First-principles data

| Compound | Space group | Theory | Result | expt. |
|---|---|---|---|---|
| wulfenite (PbMoO4) | I41/a | hybrid DFT (HSE06) | ω_max(Γ) with LO-TO splitting 921 cm^-1 | - |
| wolframite-type MgWO4 | P2/c | HSEsol | ω_max(Γ) with LO-TO splitting 957 cm^-1 | - |
| delafossite LaCuO2 | R-3m | revPBE+D3 | ω_max(Γ) with LO-TO splitting 678 cm^-1 | - |
| nantokite (CuCl) | - | BLYP | ω_max(Γ) with LO-TO splitting 159 cm^-1; LO(Γ) frequency 159 cm^-1 | zone-centre LO phonon = 27.2 meV |